{"formula": "NiTi2O5", "sg": "Cmcm", "case": "neutral O vacancy (next to 1 Ni and 2 Ti), 48-atom cell, from the pure elements", "xc": "r²SCAN", "defect formation energy [eV]": 5.15}
{"formula": "tetragonal Sc2MnPd9", "sg": "P4/mmm", "case": "neutral O_i, 24-atom supercell, elemental reference states", "xc": "HSE06", "remark": "doubtful: it includes the strain energy of another functional's geometry", "defect formation energy [eV]": -0.46}
{"formula": "trigonal Pb6S3Se2Te", "sg": "P-3m1", "case": "neutral Te_Se, 36-atom supercell, elemental reference states", "xc": "r²SCAN+rVV10", "defect formation energy [eV]": 0.52}
{"formula": "hexagonal Ca2Mg6Y", "sg": "P6/mmm", "case": "neutral Va_Mg, 27-atom supercell, elemental reference states", "xc": "OFR2", "remark": "doubtful: it includes the strain energy of another functional's geometry", "defect formation energy [eV]": 1.14}
{"formula": "monoclinic ordered In0.25Ga0.75As0.25Sb0.75", "sg": "Cm", "case": "neutral Va_Ga (next to 3 As, 1 Ga, 1 In and 1 Sb), 32-atom supercell, elemental reference states", "xc": "HSE06", "remark": "doubtful: it includes the strain energy of another functional's geometry", "defect formation energy [eV]": 0.24}
{"formula": "rhombohedral ordered In0.5Al0.5Sb", "sg": "R3m", "case": "neutral Va_In (site 2 of 2), 32-atom supercell, elemental reference states", "xc": "PBEsol", "remark": "doubtful", "defect formation energy [eV]": 1.89}
{"formula": "SbTeCl", "sg": "P3m1", "case": "neutral Cl vacancy, 27-atom cell, from the pure elements", "xc": "vdW-DF-C09", "remark": "doubtful: it includes the strain energy of another functional's geometry", "defect formation energy [eV]": 2.50}
{"formula": "tetragonal Sr2ScAu4Ga3", "sg": "P-4m2", "case": "neutral Au_Ga (5-fold site), 30-atom supercell, elemental reference states", "xc": "PET-MAD-S 1.6 (machine-learned potential)", "defect formation energy [eV]": 0.30}
{"formula": "hexagonal BaLaPt8B2", "sg": "P6/mmm", "case": "neutral C_i, 36-atom supercell, elemental reference states", "xc": "r²SCAN+D3(BJ)", "defect formation energy [eV]": 3.00}
{"formula": "Cs2NbSBr5", "sg": "I4mm", "case": "neutral Br vacancy (site 1 of 2), 36-atom cell, from the pure elements", "xc": "r²SCAN", "defect formation energy [eV]": 1.57}
{"formula": "Pd8Zn2P", "sg": "P4/mmm", "case": "neutral Pd-on-Zn antisite, 44-atom cell, from the pure elements", "xc": "r²SCAN", "defect formation energy [eV]": 1.06}
{"formula": "monoclinic CaMg11Pd", "sg": "C2/m", "case": "neutral Va_Pd, 52-atom supercell, elemental reference states", "xc": "r²SCAN+rVV10", "remark": "doubtful: it includes the strain energy of another functional's geometry", "defect formation energy [eV]": 2.41}
{"formula": "VP2O7", "sg": "P1", "case": "neutral V-on-P antisite, 40-atom cell, from the pure elements", "xc": "r²SCAN", "defect formation energy [eV]": -0.39}
{"formula": "T2-Ta5B2Si", "case": "neutral Va_Ta (9-fold site), 32-atom supercell, elemental reference states", "xc": "r²SCAN", "defect formation energy [eV]": 4.76}
{"formula": "Sc4GaC2Sb", "sg": "P-6m2", "case": "neutral Sb vacancy, 32-atom cell, from the pure elements", "xc": "rev-vdW-DF2", "remark": "doubtful: it includes the strain energy of another functional's geometry", "defect formation energy [eV]": 1.57}
{"formula": "TaPd9Sb2", "sg": "P4/mmm", "case": "neutral Sb vacancy, 24-atom cell, from the pure elements", "xc": "PBEsol", "defect formation energy [eV]": 1.78}
{"formula": "tetragonal VNi2Al3", "sg": "P4/mmm", "case": "neutral N_i, 24-atom supercell, elemental reference states", "xc": "r²SCAN", "remark": "doubtful: two programs disagree under PBEsol", "defect formation energy [eV]": -1.67}
{"formula": "tetragonal ordered CaPd2Ge1.5Si0.5", "sg": "P-4m2", "case": "neutral Ge_Ca, 30-atom supercell, elemental reference states", "xc": "SevenNet-0 (machine-learned potential)", "defect formation energy [eV]": 2.46}
{"formula": "cubic MoNi7", "sg": "Fm-3m", "case": "neutral Va_Mo, Ni-rich case, periodic cell with 32 atoms", "xc": "HSE06", "remark": "doubtful: it includes the strain energy of another functional's geometry", "defect formation energy [eV]": -0.18}
{"formula": "monoclinic K2MoO3S", "sg": "C2/m", "case": "neutral Va_S, 28-atom supercell, elemental reference states", "xc": "HSE06", "defect formation energy [eV]": 3.00}
{"formula": "hexagonal Ti2Al", "sg": "P-62m", "case": "neutral Ti_Al, Al-rich case, periodic cell with 36 atoms", "xc": "AM05", "remark": "doubtful: it includes the strain energy of another functional's geometry", "defect formation energy [eV]": 0.92}
{"formula": "RhP3", "sg": "Im-3", "case": "neutral P vacancy, 32-atom cell, Rh-rich", "xc": "MACE-MPA-0 (machine-learned potential)", "defect formation energy [eV]": 1.90}
{"formula": "ZrCrB", "sg": "P4/nmm", "case": "neutral B interstitial, 24-atom cell, from the pure elements", "xc": "PET-OMat-S (machine-learned potential)", "defect formation energy [eV]": 0.94}
{"formula": "trigonal ZrTi2Sn2S10", "sg": "P3m1", "case": "neutral Li_i, 45-atom supercell, elemental reference states", "xc": "r²SCAN+D3(BJ)", "defect formation energy [eV]": -1.96}